## InSn(001) surface in Pmmn, No. 59, d_slab = 6.7 Å
DFT-LDA results
computed bandgap energy: 0.00 eV
lab value: bulk InSn (phase not stated): band gap 0 eV (a metal, no gap)

## CHfNTi in P4/mmm, No. 123
DFT (PBEsol) results
near-Fermi-level density of states (DOS, window half-width ≈ 0.4 eV): 0.283 states/eV per atom

## InGaAl3N5 in Cm, Si substituting for Al (site 2 of 3), 1 in 9
vdW-DF2 results
computed max. energy gap near E_F: 1.813 eV
computed gap between the highest occupied and lowest unoccupied levels: 0.000 eV

## Ag5Mg6Sn in Immm, No. 71, antimony at the tin position, 1 out of 4
r2SCAN meta-GGA results
remark: doubtful: two programs disagree under PBEsol
cell length b: 6.949 Å
c-axis lattice parameter: 14.05 Å